Computed values

Within SevenNet-l3i5 (machine-learned potential), C4Mo2VW [Pmm2, orthorhombic] is found to have a formation energy of -0.25 eV atom⁻¹.